{"compound": "D03 triiron aluminide", "system": "uniaxial ε_[111] = -3.6%, ε⊥ = 0", "method": "LDA", "remark": "doubtful", "magnetocrystalline anisotropy (positive for an easy axis) [meV/atom]": 0.017, "magnetocrystalline anisotropy per volume (positive for an easy axis) [MJ/m³]": 0.259, "orbital moment of the most magnetic element [μB]": 0.015, "energy relative to the unstrained cell [meV/atom]": 22.47, "uniaxial stress, positive in tension [GPa]": -20.21, "expt.": "unstrained Fe3Al (Fe3Al-type ordered, Fm-3m): magnetic anisotropy constant -0.019 MJ/m³ (80 K, K1, annealed, ordered)"}
{"compound": "Co₄Pt₅Cd", "space_group": "#123", "method": "GGA-PBEsol", "remark": "doubtful", "magnetocrystalline anisotropy (positive for an easy axis) [meV/atom]": -0.125, "magnetocrystalline anisotropy per volume (positive for an easy axis) [MJ/m³]": -1.469}
{"compound": "Mn2Rh3Ge", "space_group": "P-3m1", "system": "at 9 GPa", "method": "rVV10", "remark": "doubtful: differences from other cells or methods may come from unequal k-meshes, smearings or other settings", "magnetocrystalline anisotropy (positive for an easy axis) [meV/atom]": 0.024, "magnetocrystalline anisotropy per volume (positive for an easy axis) [MJ/m³]": 0.281}
{"compound": "PdNi₂", "space_group": "#164", "system": "(0001)-plane biaxial strain: +0.75%", "method": "GGA-PBEsol", "remark": "doubtful", "magnetocrystalline anisotropy (positive for an easy axis) [meV/atom]": 0.103, "magnetocrystalline anisotropy per volume (positive for an easy axis) [MJ/m³]": 1.360}
{"compound": "FePt₄Zn", "space_group": "#123", "system": "(001)-plane biaxial strain: -1.5%", "method": "GGA-PBEsol", "remark": "doubtful", "magnetocrystalline anisotropy (positive for an easy axis) [meV/atom]": 0.720, "magnetocrystalline anisotropy per volume (positive for an easy axis) [MJ/m³]": 8.268, "energy relative to the unstrained cell [meV/atom]": 6.416}
{"compound": "CoRu2Cu", "space_group": "P4/mmm", "method": "GGA-PBEsol", "remark": "doubtful", "magnetocrystalline anisotropy (positive for an easy axis) [meV/atom]": -0.030, "magnetocrystalline anisotropy per volume (positive for an easy axis) [MJ/m³]": -0.392}
{"compound": "HfCr₄Al₃", "space_group": "#123", "method": "GGA-PBEsol", "remark": "doubtful", "magnetocrystalline anisotropy (positive for an easy axis) [meV/atom]": 0.124, "magnetocrystalline anisotropy per volume (positive for an easy axis) [MJ/m³]": 1.385}
{"compound": "MnTeS₂", "space_group": "#166", "method": "LDA", "remark": "doubtful", "magnetocrystalline anisotropy (positive for an easy axis) [meV/atom]": -0.172}